Computed values

gaseous PdF(acac)⁻, doublet, anion of: (acetylacetonato)fluoropalladium; ωB97X-D3(BJ); Pd–F distance: 2.034 Å; shortest centre–ligand Pd–O bond distance: 2.117 Å; maximum centre-to-ligand Pd–O distance: 2.286 Å; narrowest F–Pd–O angle: 107 °; widest angle at palladium between Pd–F and Pd–O bonds: 167 °; angle O-Pd-O: 86 °